Calculated properties

- YAuSe2 (Pc): r2SCAN electric field gradient Vzz at Y 5.47 ×10²¹ V/m², EFG asymmetry (Y) 0.01
- Cs3CaCu2F9 (C2): r2SCAN+U electric field gradient Vzz at Ca 0.32 ×10²¹ V/m², EFG asymmetry (Ca) 0.09, modulus of the calcium nuclear quadrupole coupling e²Qq/h 0.318 MHz, highest-frequency Ca NQR line 0.068 MHz, electric field gradient Vzz at Cu -21.9 ×10²¹ V/m², EFG asymmetry (Cu) 0.49
- Ba2YMn2F11 (P32): r2SCAN+U electric field gradient Vzz at Y -9.32 ×10²¹ V/m², EFG asymmetry (Y) 0.39
- C8H12Cl2O4 (P21/c): r2SCAN+rVV10 electric field gradient Vzz at Cl 36.4 ×10²¹ V/m², EFG asymmetry (Cl) 0.01, modulus of the chlorine nuclear quadrupole coupling e²Qq/h 71.9 MHz, highest-frequency Cl NQR line 35.9 MHz
- La2Zn3Ge4 (Cmce): r2SCAN electric field gradient Vzz at La 1.97 ×10²¹ V/m², EFG asymmetry (La) 0.36, modulus of the lanthanum nuclear quadrupole coupling e²Qq/h 9.80 MHz, highest-frequency La NQR line 2.07 MHz
- Ba3LaInSe6 (R-3c): r2SCAN+rVV10 electric field gradient Vzz at Se 12.4 ×10²¹ V/m², EFG asymmetry (Se) 0.20
- HfPdGa2 (Cmcm): r2SCAN electric field gradient Vzz at Hf -3.20 ×10²¹ V/m², EFG asymmetry (Hf) 0.28, modulus of the hafnium nuclear quadrupole coupling e²Qq/h 261 MHz, highest-frequency Hf NQR line 55.5 MHz, electric field gradient Vzz at Pd 4.61 ×10²¹ V/m², EFG asymmetry (Pd) 0.26
- TiBr4 (P21/c): r2SCAN+rVV10 electric field gradient Vzz at Ti 0.28 ×10²¹ V/m², EFG asymmetry (Ti) 0.48, modulus of the titanium nuclear quadrupole coupling e²Qq/h 1.69 MHz, highest-frequency Ti NQR line 0.354 MHz